LaSc₃As₄Te₄ in Pm, monoclinic by MACE-MPA-0 (machine-learned potential) → average volume per atom 24.4 A^3/atom
Cs2HOCl, (010) film, about 9 Å thick (on the ordered crystal's own axes), with K for the outermost Cs by DFT-HSE06 → calculated bandgap energy 4.70 eV
NbNi(110) surface in P4/mmm, tetragonal, t_film = 9.6 Å by v2-sregTM → DOS within ~0.2 eV of E_F 1.063 states/eV per atom
InAl3P3Sb in R3m by PET-OMAD-S (machine-learned potential) → lowest ω_opt(Γ) (< 0 if imaginary) 43.86 cm^-1
Sr₃PtGa₃Ge₂ in P31m, trigonal, point defect Pt_Ga[0], 27-atom host supercell, chemical potentials taken from the elemental phases by SevenNet-l3i5 (machine-learned potential) → formation energy -0.70 eV
AgTeO₃ in P2₁/m, monoclinic, point defect Zn_Ag (6-fold site), sublattice concentration 1/8 by r2SCAN+SOC (remark: doubtful: it includes the strain energy of another functional's geometry) → substitution energy E_sub -0.70 eV
Ga₂Al₂Te₅Se in P1, triclinic by DFT-PBEsol → hole conductivity effective mass (directional harmonic mean) 0.281 m₀, GaAlTe₃–GaAlSe₃ mixing energy (Cc endmembers as reference) 2.158 meV atom⁻¹
Zr2TiC2 in C2/m by r2SCAN+SOC → DOS within ~0.2 eV of E_F 0.376 states/eV per atom
V₈Rh in I4/mmm, tetragonal, point defect v_V[0] (next to 2 Rh and 6 V), 27 atoms per supercell by DFT-r2SCAN → DOS within ~0.4 eV of E_F 1.182 states/eV per atom
In2AlGaS3Se, sheet by DFT (LDA) (remark: doubtful) → EA 4.59 eV
MgCuSnS₄ in Imma, orthorhombic, point defect Bi_Mg, sublattice concentration 1/4 by r2SCAN+SOC (remark: doubtful: it includes the strain energy of another functional's geometry) → substitution energy E_sub 1.94 eV
LaAu₆Si₂ in P4/mmm, tetragonal by DFT-r2SCAN → lattice parameter a 4.443 Å, lattice parameter c 8.548 Å